crystal	space group	functional	bulk elastic modulus [GPa]
rhombohedral AuInSn	R-3m, rhombohedral	SevenNet-l3i5 (machine-learned potential)	56
rhombohedral Mg2TiSiO6	R3, rhombohedral	MACE-MPA-0 (machine-learned potential)	184
PdAuSn8	C222	SevenNet-0 (machine-learned potential)	49
tetragonal BaPd2PAs	P4/mmm, tetragonal	PET-OMAD-S (machine-learned potential)	58
tetragonal CoNiCdGe	P4mm, tetragonal	MACE-MPA-0 (machine-learned potential)	131
orthorhombic HfWO5	Pmm2, orthorhombic	PET-OMat-S+D3(BJ) (machine-learned potential)	181
orthorhombic Bi2TaSbO8	Immm, orthorhombic	PBE	146
cubic Ga4As3P	P-43m, cubic	PBE	65
hexagonal KNa4Ba	P-6m2, hexagonal	MACE-MPA-0 (machine-learned potential)	7
rhombohedral In5P4As	R3m, rhombohedral	GFN1-xTB (tight binding)	65
Al2AsSb	R3m	PBE	57
monoclinic Y2ScInAl8N12	Cm, monoclinic	PET-OMAD-S (machine-learned potential)	171
trigonal In2CO	P3m1, trigonal	SevenNet-l3i5 (machine-learned potential)	94
Sr4In2PN	Amm2	PBE	27
monoclinic In2GaAlSb4	Cm, monoclinic	SevenNet-l3i5+D3(BJ) (machine-learned potential)	44
triclinic Ta3Al2SiC5	P1, triclinic	MACE-MPA-0 (machine-learned potential)	169
orthorhombic Nb3CN2	Immm, orthorhombic	PET-OMat-S (machine-learned potential)	277
orthorhombic MgCeLuGe2	Cmmm, orthorhombic	SevenNet-0 (machine-learned potential)	68
monoclinic Ba4CdSnAs4	Cm, monoclinic	PBEsol	34
TiV3O8	P2/m	SevenNet-l3i5 (machine-learned potential)	225
trigonal WMoSe2S2	P3m1, trigonal	PBE+D3(BJ)	61
triclinic Si10C8SnGe	P1, triclinic	PET-OMat-S (machine-learned potential)	152
monoclinic Ge3SSeTe	Cm, monoclinic	PBE	32
triclinic Ge2HfSiN4O2	P1, triclinic	SevenNet-l3i5 (machine-learned potential)	79